We ran SCAN on Pb3Si (R3m) and found that its D(E) averaged from about 0.2 eV below to about 0.2 eV above E_F is 0.223 states/eV per atom and its Fermi velocity averaged over the Fermi surface is 6.724 10⁵ m/s.
When CGe3 (P-4m2) is calculated with r²SCAN, the D(E) averaged from about 0.2 eV below to about 0.2 eV above E_F is 0.079 states/eV per atom.
When In2PSb (R3m) (at 3 GPa) is calculated with GGA-PBE (remark: doubtful), the D(E) averaged from about 0.2 eV below to about 0.2 eV above E_F is 0.053 states/eV per atom.
When Ge4Hf2NbTa (Pmmm) (on the lattice of TaHf2NbSi4) is calculated with r²SCAN, the D(E) averaged from about 0.2 eV below to about 0.2 eV above E_F is 0.386 states/eV per atom.
We ran SCAN on SiSn (R3m) (-1.5% biaxial strain in the (0001) plane) and found that its D(E) averaged from about 0.2 eV below to about 0.2 eV above E_F is 0.130 states/eV per atom.
We ran r²SCAN on RuMo2Si6 (P-3m1) and found that its D(E) averaged from about 0.2 eV below to about 0.2 eV above E_F is 0.515 states/eV per atom.
We ran GGA-PBE on Cu2OSe (P-4m2) (+6.75% shear strain between [100] and [001]) and found that its D(E) averaged from about 0.2 eV below to about 0.2 eV above E_F is 0.443 states/eV per atom, its Fermi velocity averaged over the Fermi surface is 4.552 10⁵ m/s, its E(ε) − E(0) is 0.606 meV atom⁻¹ and its shear stress component is 0.228 GPa.
We ran GGA-PBE on BiNbO6Sr2 (P4/mmm) (at 20 GPa) and found that its D(E) averaged from about 0.2 eV below to about 0.2 eV above E_F is 0.159 states/eV per atom.
When NiRh (R-3m) is calculated with r²SCAN, the D(E) averaged from about 0.2 eV below to about 0.2 eV above E_F is 1.010 states/eV per atom, the Fermi velocity averaged over the Fermi surface is 4.324 10⁵ m/s, the spin polarization around the Fermi energy is -39.20 % and the largest atomic spin magnetic moment is 0.952 μB.
We ran DFT-LDA on AlCInZr (P-6m2) and found that its D(E) averaged from about 0.2 eV below to about 0.2 eV above E_F is 0.527 states/eV per atom.
When BrNNb (Pmn21) (on the lattice of NbNCl) is calculated with r2SCAN+D3(BJ), the D(E) averaged from about 0.2 eV below to about 0.2 eV above E_F is 0.372 states/eV per atom.
We ran r²SCAN on GaMo3 (Pm-3n) (on the lattice of V3Ga) and found that its D(E) averaged from about 0.2 eV below to about 0.2 eV above E_F is 0.342 states/eV per atom.
When AuSn2Zn2 (Ccc2) (+1.5% uniaxial strain along [010]) is calculated with PBE+D3(BJ), the D(E) averaged from about 0.2 eV below to about 0.2 eV above E_F is 0.385 states/eV per atom.
When CdCuTe3Zn (Imm2) (+0.5% uniaxial strain along [010]) is calculated with GGA-PBEsol, the D(E) averaged from about 0.2 eV below to about 0.2 eV above E_F is 0.439 states/eV per atom, the E(ε) − E(0) is 0.081 meV atom⁻¹ and the uniaxial stress (tension positive) is 0.189 GPa.
We ran GGA-PBE on CCaNa4S (P-6m2) (+3% shear strain between [11-20] and [0001]) (remark: doubtful) and found that its D(E) averaged from about 0.2 eV below to about 0.2 eV above E_F is 0.122 states/eV per atom.
When CaGe2HfMg (Cmmm) (+2% biaxial strain in the (001) plane) is calculated with r²SCAN, the D(E) averaged from about 0.2 eV below to about 0.2 eV above E_F is 0.246 states/eV per atom.